DFT results

## amorphous Si3N4 with NH2 and NH surface densities of 4.3 and 4.3 nm⁻², respectively, surface Si atom (bonded to 3 N, and to C of the adsorbate; 2.4 Å below the adsorbate-free surface's top heavy atom) beside reacted CO (inserted into a surface Si-N bond), coverage = 0.86/nm2
r²SCAN+rVV10 results
remark: one small patch, and a learned potential made the glass; the surface is metastable, as it has a lower form; other products may be lower
minimum bond distance r_min(Si–N): 1.69 Å
distance from Si to its farthest bonded N neighbor: 1.72 Å
silicon–carbon bond distance to the adsorbate: 1.91 Å